{"compound": "1T-TiSe₂", "system": "sheet, layer number N = 1", "method": "optB86b-vdW", "vacuum work function [eV]": 5.44}